Simulation summary

α-cristobalite SiO2(101) with 4.9 single silanols per nm², reaction O-H* + O-ZrCl3* → (O)2ZrCl2* + HCl (later ligand exchange; following O-H* + ZrCl4 → O-ZrCl3* + HCl; the grafted Zr is bonded to one O and one OH of the surface), 1.63 nm² cell / r²SCAN+rVV10 (remark: this method missed its lab check on barriers) / activation barrier: 0.68 eV / E$_{b}$,rev referenced to the adsorbed products: 0.11 eV / overall energy barrier including desorption (largest rise from any state to a later one): 0.80 eV